Computed values

Calculations on the reaction Ge-H* + SiMe3(NMe2) → Ge-SiMe3* + HNMe2 (SiMe3(NMe2) = (dimethylamino)trimethylsilane) on H/Ge(100)-(2×1) at one H per dimer atom (supercell area of 1.28 nm²) with ωB97M-V//r2SCAN+rVV10 (remark: r2SCAN+rVV10 missed its lab check on barriers) yield an activation barrier from the adsorbed state of 0.94 eV and an apparent activation energy relative to the separated reactants of 0.42 eV.

With r2SCAN+rVV10, we obtain for a 3-layer stack of H-MoTe2 in AbA BcB CaC stacking (site letters run upward, cations lowercase and anions uppercase, doped between two symmetric gate electrodes, Fermi statistics at 300 K, nuclei fixed) (remark: not checked against measurements) a fraction of free carriers localised on layer 1 from the bottom at a hole concentration of 3×10¹³ cm⁻² of 0.26, a fraction of free carriers localised on layer 2 from the bottom at a hole concentration of 3×10¹³ cm⁻² of 0.30, a fraction of free carriers localised on layer 3 from the bottom at a hole concentration of 3×10¹³ cm⁻² of 0.45, a fraction of free carriers localised on layer 1 from the bottom at a hole concentration of 1×10¹³ cm⁻² of 0.14, a fraction of free carriers localised on layer 2 from the bottom at a hole concentration of 1×10¹³ cm⁻² of 0.39 and a fraction of free carriers localised on layer 3 from the bottom at a hole concentration of 1×10¹³ cm⁻² of 0.48.

With ωB97M-V/SMD//B3LYP-D4, we obtain for the oxidative attack of aqueous H₂O₂ on the Si–C bond of the SiF₃-CH₃ cluster used to model a low-κ organosilicate (with 3 extra water molecules treated explicitly, 1 mol L⁻¹ etchant, oxidation via a multistep mechanism) (remark: this method missed its lab check; probably too high, as this functional overestimates saddles with a long O-O bond) a Gibbs energy of activation at 25 °C taken as the largest increase from the reactants or any preceding minimum of 141.1 kJ mol⁻¹, a common logarithm of the transition-state theory (TST) rate per bond per second in 1 molar etchant at 25 °C of -11.9 and a per-bond log_10(k_TST/L mol⁻¹ s⁻¹) at 25 °C in the dilute limit of -11.9.

Calculations on NaCl-type zirconium monophosphide with r2SCAN+SOC (remark: not checked against measurements) yield a resistivity–mean free path product, constant-λ approximation of 9.52 ×10⁻¹⁶ Ω m².

Calculations on ion-pair production in the gas phase (e + LaF₃ → LaF₂⁺ + F⁻ + e) with ωB97M-V//ωB97X-D3(BJ) (remark: not checked against measurements) yield a 0 K thermochemical threshold energy of 8.95 eV.

Calculations on PF₃/RhSi(011) (MnP-type, Si-terminated, axes b < a < c) with RPBE//rev-vdW-DF2 (remark: the same calculation in rev-vdW-DF2 missed its lab check on binding energies) yield a ΔG_ads (harmonic approximation, 200 °C, 10 Pa) of 0.68 eV, a ΔG_ads (harmonic approximation, 300 °C, 10 Pa) of 0.93 eV and a ΔG_ads (harmonic approximation, 400 °C, 10 Pa) of 1.17 eV.

With PBE0-D3(BJ), we obtain for the gas-phase reaction NbF5 + H2 → NbHF4 + HF (remark: not checked against measurements; the saddle lies below the separated products) a one-step barrier height in enthalpy at 298 K with respect to the free reactants of 139.8 kJ mol⁻¹ and a ΔS_act at 298 K, 1 bar (one step, reactants at infinite separation) of -109 J/(mol K).

With DD-r2SCAN, we obtain for a vanadium-on-Hf substitution in monoclinic hafnium dioxide (space group P2₁/c) (total magnetic moment 2 μB for q = -1 and 3 μB for q = -2) a mass-weighted structural difference ΔQ = (Σ mi ΔR_i²)^½ between charge states -1 and -2 of 2.13 amu^½ Å and a maximum atomic displacement between charge states -1 and -2 of 0.21 angstrom.